DFT results

ordered AlP0.4As0.6 (I-4m2, no. 119) | r2SCAN-L | formation energy -0.66 eV atom⁻¹
Cu6Zn2N (P4/mmm) | PBEsol | bulk modulus K 142 GPa
1T-HfS2 (P-3m1), +3% uniaxial strain along [1-100] | GW (G₀W₀@HSE06) | calculated lowest direct band-gap energy E_dir 3.044 eV
FeAsTe (P21/c, no. 14) | r²SCAN | formation energy -0.12 eV atom⁻¹
CaCO3 (Imm2, no. 44) | HSE06 | D_calc 2.755 g cm⁻³ | average distance from each atom to its closest neighbor 1.492 Å | lattice constant a 3.601 Å | b-axis lattice constant 6.671 Å | unit-cell edge length c 5.022 Å | average nearest-neighbor distance at the 10-coordinate Ca site 2.584 Å [experimental value: CaCO3 (calcite, R-3c): density = 2.711 g/cm³ (specific gravity)]
BaRu2C2 (I4/mmm, no. 139) | r²SCAN | calculated band gap 0.00 eV
SrCuAgGeSSe3 (P1, no. 1) | r²SCAN | formation energy -0.82 eV atom⁻¹
CdTe (P42/mnm) | HSE06 | formation energy -0.56 eV atom⁻¹ [experimental value: CdTe (zincblende, F-43m): formation enthalpy = -22.1 kcal/mol]
SrTaNO2 (P4mm, no. 99) | HLE16 | calculated band gap 1.63 eV [experimental value: SrTaNO2 (perovskite, I4/mcm): optical gap = 2.1 eV (powder, from absorption onset wavelength, diffuse reflectance)]
Ga2B6N5P3 (P3m1, no. 156) | PET-OMat-S (machine-learned potential) | lowest zone-center optical phonon frequency (negative if imaginary) 55.95 1/cm
NaBeAs (P-6m2, no. 187) | PBEsol (remark: doubtful) | conduction-band effective mass 0.38 mₑ
CsAg2I3 (Immm, no. 71) | WC (remark: doubtful) | conduction-band effective mass 0.37 mₑ
SrCu4Ag (F-43m, no. 216), with the lattice vectors of SrPd4Ag | r²SCAN | average distance from each atom to its closest neighbor 2.805 Å | average nearest-neighbor distance at the 6-coordinate Cu site 2.694 Å
MgAg2SiS4 (I-4, no. 82) | PET-MAD-S 1.6 (machine-learned potential) | elastic stiffness c44 18.89 GPa | Poisson's ratio (Voigt–Reuss–Hill average) 0.382 | longitudinal sound speed in the polycrystalline material 4.546 km s⁻¹ | transverse sound velocity vt of the polycrystalline aggregate 1.989 km s⁻¹ | θD from the mean sound velocity 239.7 K
Tl2GeSeTe (P21/m, no. 11) | r²SCAN | mean radius of the first coordination shell around the thallium site 3.335 Å
In6AsP3Sb2 (P1, no. 1) | r²SCAN (remark: doubtful: the gap is so narrow that the bands may be inverted) | hole effective mass mh* harmonically averaged over directions 0.056 mₑ